Formula  Space group  Functional  Incompressibility [GPa]
LaPdRh3Hg  R3m  MACE-MPA-0 (machine-learned potential)  119
Cu4Ni2InSn  Imma  PET-OMat-S (machine-learned potential)  127
TaNb3W4  Pmmm  DFT-PBEsol  254
NiRu7  P-6m2  MACE-MPA-0 (machine-learned potential)  323
LiAgPbMnCl6  R3  DFT-PBEsol  29
BaAu2Bi4  P42/mnm  DFT-PBEsol  61
Cd4ZnHg3Se4Te4  Cm  Stillinger-Weber (force field)  48
V7Ru  I4/mmm  PET-OMat-S (machine-learned potential)  196
NbRh8  I4/mmm  DFT-PBEsol  284
HfV8MoW2  P3m1  PET-OMat-S (machine-learned potential)  194
YBi3O4Se2  Amm2  SevenNet-l3i5 (machine-learned potential)  73
lithium borocarbide  P-6m2  GAM  149